ordered Mg1.5Zn0.5SiO4 in P-3m1 by r2SCAN meta-GGA → lattice constant a 5.930 Å, lattice parameter c 4.780 Å
Pt12PdIn3 intermetallic in P4/mmm, Ge dopant on an In site (site 1 of 2), on 1 of 6 sublattice sites by r2SCAN meta-GGA → lattice constant a 3.990 Å, lattice parameter c 15.89 Å, mean dopant–neighbour distance over the 12 closest atoms 2.800 Å, atomic volume change ΔΩ/Ω_0 -0.747 %
In5AlAs6 in C2 by r2SCAN meta-GGA → lattice constant a 6.028 Å, b lattice parameter 18.10 Å, lattice parameter c 6.032 Å
Cu2SeS in P21 by GGA-PBEsol → lattice constant a 3.899 Å, b lattice parameter 7.530 Å, lattice parameter c 5.138 Å, density ρ 5.668 g/cc, mean NN distance 2.255 Å, mean nearest-neighbour (NN) distance of selenium for a coordination number of 4 2.382 Å
Ce2CoNiN (cerium cobalt nickel nitride) in P4/mmm by GGA-PBEsol → lattice constant a 4.839 Å, lattice parameter c 3.567 Å, density ρ 8.186 g/cc, mean NN distance 2.283 Å, mean nearest-neighbour (NN) distance of cerium for a coordination number of 2 2.420 Å
ScHfZnIn intermetallic in P4mm by r2SCAN meta-GGA → lattice constant a 3.173 Å, lattice parameter c 7.885 Å, density ρ 8.442 g/cc, mean NN distance 2.928 Å, min. internuclear distance 2.856 Å
Cu3AsSe4 in I-42m, Rh substituting for Cu (site 1 of 2), 1 in 12 by r2SCAN meta-GGA → lattice constant a 5.618 Å, lattice parameter c 10.97 Å, mean dopant–neighbour distance over the 4 closest atoms 2.357 Å, atomic volume change ΔΩ/Ω_0 1.007 %
TaPt intermetallic in Pmma by r2SCAN meta-GGA → lattice constant a 13.90 Å, b lattice parameter 2.804 Å, lattice parameter c 4.972 Å, density ρ 19.34 g/cc, mean NN distance 2.792 Å, min. internuclear distance 2.769 Å